We ran transition-state theory on r2SCAN+rVV10 on (1,3-cyclohexadiene)(p-cymene)ruthenium adsorbed on W(110) (clean surface) (A = 1.13 nm² per cell) (remark: crowded by its periodic images; the adsorbed molecule has a nearly broken bond) and found that its Arrhenius activation energy of molecular desorption (250 °C) is 4.93 eV, its log10 of the prefactor of molecular desorption in s⁻¹ (250 °C) is 20.2, its log10 of the rate constant of molecular desorption in s⁻¹ (150 °C) is -38.5, its log10 of the rate constant of molecular desorption in s⁻¹ (250 °C) is -27.2, its log10 of the rate constant of molecular desorption in s⁻¹ (350 °C) is -19.6 and its log10 of the rate constant of molecular desorption in s⁻¹ (450 °C) is -14.2.
When the decomposition of surface-bound CH3CH2OH to surface-bound CH3CHOH and hydrogen adatom on Cu(111) is calculated with harmonic transition-state theory on optB88-vdW//rev-vdW-DF2 (remark: the same calculation in rev-vdW-DF2 missed its lab check on barriers), the log10 of the forward rate constant in s⁻¹ (200 °C) is -0.7, the log10 of the forward rate constant in s⁻¹ (300 °C) is 1.6, the log10 of the forward rate constant in s⁻¹ (400 °C) is 3.2, the log10 of the backward rate constant in s⁻¹ (300 °C, per site at unit coverages) is 9.8 and the log10 of the reaction probability per collision from the gas (300 °C) is -9.9.
When the nitrogen-on-oxygen substitutional defect in amorphous indium-gallium-zinc oxide (In:Ga:Zn molar ratio of 3:1:1) (O site, pre-defect bonds to In of 2.09/2.12/2.15 Å, E_F = E_C, vs. ½N2 and ½O2) is calculated with HSE (remark: a learned potential made the glass; not checked against measurements, and a related check on crystals missed; one site in one model), the formation energy (charge +1) is 5.29 eV and the formation energy (charge -1) is 4.50 eV.
We ran DD-r2SCAN on an interstitial O atom neighboring an interstitial N atom in silicon-I (lowest-energy configuration for each charge state) and found that its transition level above valence band (+1/-1) is 0.99 eV, its pressure coefficient of the transition level's height above the valence band (+1/-1) is -4 meV/GPa and its pressure coefficient of the transition level's depth below the conduction band (+1/-1) is -13 meV/GPa.
We ran optB88-vdW//rev-vdW-DF2 on the surface reaction MoO2(HBr)(NH2)Br(ads) → MoO2(NH2)Br(ads) + HBr(ads) on Mo/N-terminated β-Mo2N(001) (remark: this method puts whole depositions too far uphill) and found that its reaction energy (each species adsorbed separately) is -0.24 eV.
When the gas-phase ion-pair formation e⁻ + n-Si4H10 → Si2H5⁺ + Si2H5⁻ + e⁻ (parent molecule: tetrasilane) is calculated with CCSD(T)//ωB97X-D3(BJ) (remark: not checked against measurements), the thermochemical threshold energy at 0 K is 8.97 eV.
When an M-phase (P21/c) HfO2 (111) film with 5 layers of metal ions and vacuum on both sides (surface peroxide formed by adding 4 O to each face of the 49 Å² cell) is calculated with r2SCAN on r2SCAN+rVV10 geometries (remark: not checked against measurements), the surface energy (mean of both faces, relative to the crystal and free O2 at 0 K) is 2.19 J/m2, the energy relative to the bulk monoclinic (P21/c) phase and free O2 at 0 K is 665.1 meV per cation, the energy change from the bare film (per O added as a peroxide, taking up O2, negative if favorable) is 0.535 eV and the magnitude of the difference between its faces' vacuum levels is 0.01 eV.
We ran ωB97M-V//ωB97X-D3(BJ) on electron ionization of gaseous Ni(CO)3(OH2) with neutral loss of Ni(CO)2(OH2) to leave CO⁺ and 2 free electrons (remark: not checked against measurements) and found that its thermochemical threshold energy at 0 K is 15.18 eV.
When an interstitial N2 molecule in amorphous In-Ga-Zn oxide (In:Ga:Zn = 1:1:2) (electron chemical potential at the CBM, N2 gas reservoir) is calculated with r²SCAN (remark: a learned potential made the glass; not checked against measurements; without dispersion), the standard deviation over sites beside voids of the formation energy (charge 0) is 0.46 eV.
When splitting of chemisorbed CH2CNCH2 into adsorbed CH2CNCH and a hydrogen adatom on Al-terminated RuAl(100) is calculated with harmonic transition-state theory on optB88-vdW//rev-vdW-DF2 (remark: the same calculation in rev-vdW-DF2 missed its lab check on barriers; the barrier may be too low, as DFT didn't follow the whole path), the log10 of the forward rate constant in s⁻¹ (200 °C) is -4.4, the log10 of the forward rate constant in s⁻¹ (300 °C) is -1.2, the log10 of the forward rate constant in s⁻¹ (400 °C) is 1.0 and the log10 of the backward rate constant in s⁻¹ (300 °C, per site at unit coverages) is 4.9.
When a freestanding 0.61 nm thick membrane with (100) surface orientation, made of Al3Sc (scandium trialuminide) in No. 221 (thickness 3 atomic layers, two Al-terminated surfaces, plus an ordered top-side N adlayer, areal density 6 at./nm², T = 300 K, I ∥ [010]) is calculated with PBEsol on rescaled r2SCAN geometries (remark: not checked against measurements), the ballistic conductance per width is 2.86 G₀/nm, the ballistic conductance per cross-sectional area is 0.363 ×10¹⁵ S/m², the ratio to the bulk's ballistic conductance per area is 0.621, the ratio to the bulk's conductivity (at the same constant relaxation time) is 0.360 and the ratio to the clean film's ballistic conductance (along the same crystal direction) is 0.505.
When the gas-phase reaction Zr(NMe2)3(OMe) → Zr(NMe2)3 + OMe is calculated with PBE0-D3(BJ), the Zr-O distance to the leaving ligand in the reactant is 1.944 Å, the total Wiberg-Mayer bond order to the leaving ligand is 0.92, the relaxed force constant of the bond that breaks is 343 N/m, the Bader charge on the leaving ligand in the reactant is -0.68 e and the electronic dissociation energy to unrelaxed fragments is 499 kJ/mol.